First-principles data

crystal; space group; method; result
monoclinic Li4GaIrO6; C2, monoclinic; r2SCAN; "energy above hull 25 meV/atom; cohesive energy 4.60 eV/atom; density 5.99 g/cm³; formation energy with spin-orbit coupling -1.829 eV/atom"
Y3O2(SeO3)2Cl; Pnma; r²SCAN shifted to the HSE06 gap; "refractive index at long wavelengths 1.85; electronic permittivity 3.43; refractive index at 589 nm 1.88; birefringence at long wavelengths 0.031; birefringence at 589 nm 0.034; Abbe number 43"